Computed values

compound & symmetry & case & method & remark & result \\
\hline
HfMoSb4 & Cm & - & r2SCAN & without scattering by electrons & aa component of the lattice thermal conductivity tensor at 300 K (BTE with r2SCAN force constants) 7.53 W/m-K; phonon thermal conductivity along b at 300 K from r²SCAN Boltzmann transport calculations 6.84 W/m-K; c-axis κ_lat at 300 K from first-principles Boltzmann transport (r²SCAN) 7.86 W/m-K; average LTC at 300 K excluding isotope scattering, from r2SCAN Boltzmann transport calculations 7.48 W/m-K; maximum directional lattice thermal conductivity at 300 K from the Boltzmann transport equation with r2SCAN 7.88 W/m-K \\
rhombohedral titanium vanadium carbide TiVC2 & R-3m, No. 166 & - & anisotropic Eliashberg theory in r²SCAN & - & anisotropic Migdal–Eliashberg critical temperature Tc (r²SCAN, SOC-corrected where applicable) 6.0 K \\
monoclinic Sc4GeTe4 & C2/m, No. 12 & - & r²SCAN+rVV10, at 300 K with vibrations & - & equilibrium volume at 300 K (r2SCAN + phonons) 26.86 Å³/atom \\
orthorhombic intermetallic Ba2RhAu & Amm2, No. 38 & - & r²SCAN+rVV10 & - & atomic volume 30.0 Å³/atom \\
orthorhombic Lu3SbO7 & Cmcm, No. 63 & - & r2SCAN & - & mass density 9.08 g cm⁻³; energy relative to competing phases -27 meV per atom; E_coh 6.42 eV/atom \\
orthorhombic Ca2BN2F & Pnma, No. 62 & (210) facet & r2SCAN & - & E_vac − E_VBM 4.34 eV \\
monoclinic NaP4N7 & C2/c, No. 15 & - & HSE06 & - & calculated minimum direct energy gap 5.85 eV; mass density 3.08 g cm⁻³; energy relative to competing phases -20 meV per atom \\
tetragonal platinum aluminum oxide Pt2AlO6 & P4_2/mnm, No. 136 & - & r2SCAN & - & shear modulus 112 GPa; elastic modulus (E) 292 GPa \\